Calculated properties

With DFT-r2SCAN, we obtain for rhombohedral RbZn2(BO3)Cl2 in R32 a ΔE_f of -2.04 eV atom⁻¹. With DFT-r2SCAN, we obtain for trigonal LiMnCrF6 in P312 a ΔE_f of -3.08 eV atom⁻¹. Calculations on monoclinic PbB26O40 in C2 with DFT-HSE06 yield a ΔE_f of -2.42 eV atom⁻¹. Calculations on orthorhombic RaBaTh2O6 in Pmn2_1 with DFT-HSE06 yield a ΔE_f of -3.41 eV atom⁻¹. With DFT-PBE, we obtain for cubic SrCaNH in F-43m a ΔE_f of -0.68 eV atom⁻¹. With r²SCAN+rVV10, we obtain for monoclinic Hg4B6O11 in Cm a ΔE_f of -1.92 eV atom⁻¹. Calculations on hexagonal NdNiAs in P6_3/mmc with DFT-PBE yield a ΔE_f of -1.03 eV atom⁻¹. With DFT-r2SCAN, we obtain for cubic LiCoSi2 in Fm-3m a ΔE_f of -0.20 eV atom⁻¹. Calculations on Ni2PdCl6 in P-3m1 with DFT-HSE06 yield a ΔE_f of -1.02 eV atom⁻¹. Calculations on tetragonal SrMg2As2 in I4/mmm with DFT-PBE yield a ΔE_f of -0.85 eV atom⁻¹. With DFT-r2SCAN, we obtain for tetragonal Eu2AlSiO6 in P4/mmm a ΔE_f of -3.27 eV atom⁻¹. With r²SCAN+rVV10, we obtain for monoclinic Lu3YTe6 in C2/m a ΔE_f of -1.53 eV atom⁻¹. Calculations on betaII-Li2MnSiO4 with DFT-PBE yield a ΔE_f of -2.25 eV atom⁻¹. With DFT-r2SCAN, we obtain for calcite-type MgCO3 a ΔE_f of -2.21 eV atom⁻¹. In the lab, it shows a formation enthalpy of -1095.8 kJ/mol (magnesite, 298.15 K). Calculations on monoclinic Fe3GaO6 in Pc with DFT-r2SCAN yield a ΔE_f of -1.76 eV atom⁻¹. With DFT-r2SCAN, we obtain for NaYThS4 in I212121 (no spin) a ΔE_f of -2.15 eV atom⁻¹. With DFT-r2SCAN, we obtain for monoclinic VO in C2/m a ΔE_f of -2.22 eV atom⁻¹. When VO (face-centred cubic, Fm-3m) is measured, the formation enthalpy is -2.238 eV/atom (298 K). With DFT-r2SCAN, we obtain for monoclinic La2BrCl2 in C2/m a ΔE_f of -2.09 eV atom⁻¹. Calculations on triclinic Sr4CrOsTc2O12 in P-1 with DFT-r2SCAN yield a ΔE_f of -2.42 eV atom⁻¹. Calculations on tetragonal Mg(OH)2·2H2O in I-4m2 with r²SCAN+D3 yield a ΔE_f of -1.39 eV atom⁻¹. Calculations on CsK2Zn3As3 in Cm with HSEsol yield a ΔE_f of -0.52 eV atom⁻¹. With r²SCAN+rVV10, we obtain for Li8PaO6 in R-3 a ΔE_f of -2.35 eV atom⁻¹. Calculations on LiZnSb in F-43m with DFT-PBE yield a ΔE_f of -0.36 eV atom⁻¹. With DFT-PBE, we obtain for monoclinic Y2MgGeO6 in P2_1/c a ΔE_f of -2.85 eV atom⁻¹.